compound & case & method & remark & ΔE_B(In 3d) with respect to the pristine-film In average [eV] \\
\hline
amorphous InGaZnO4 (cooled at 3 K/ps) & In atom (with a share of the trapped electrons; neighbours O at 2.13, 2.15, 2.18 and 2.53 Å; nearest metal In at 2.82 Å; 3.31 Å from the defect) at interstitial H (charge -1; as a hydroxyl; nearest metals In at 2.3 Å, Ga at 2.5 Å, In at 2.5 Å, Ga at 2.8 Å and Zn at 3.0 Å) & HSE06 ΔSCF on r2SCAN geometries & not checked against measurements; a learned potential made the glass; metals trap two of the electrons, and in HSE06 such forms are almost never as stable as charge +1; without the cell's charged background, about 0.2 eV higher per unit of positive charge & -0.60 \\